Simulation summary

Within HSE06, a LiOsF$_{6}$(10-10) slab (space group R-3) (4.6 Å thick) is found to have a calculated band-gap energy of 3.01 eV.

a HgAsP(11-20) slab (space group R3m) (5.1 Å thick) was studied in HISS, where its calculated band-gap energy equals 1.06 eV.

Within HISS, the (110) surface of MnBiO4 (space group I41/amd) (5.1 Å film) is found to have a calculated band-gap energy of 2.27 eV.

Within HISS, a Sr$_{2}$MnTeO$_{6}$(100) slab (space group I4/m) (8.4 Å thick) (remark: not the ground state; doubtful: the run may have ended in a false, metastable or unconverged electronic or spin state) is found to have a calculated band-gap energy of 0.00 eV.